## low-density a-InGaZnO₄ model with ρ = 5.24 g·cm⁻³, O atom (bonded to 1 In, 1 Ga and 2 Zn; 3.87 Å from the defect) at interstitial H (charge +1; as a hydroxyl; nearest metals Zn at 2.7 Å, Zn at 2.7 Å, Zn at 2.7 Å, Zn at 3.5 Å and In at 3.8 Å)
LAK on r2SCAN geometries results
remark: such values missed their lab check; a learned potential made the glass; the sign means little, as η is near 1
¹⁷O quadrupole coupling C_Q (eQV_zz/h): -2.89 MHz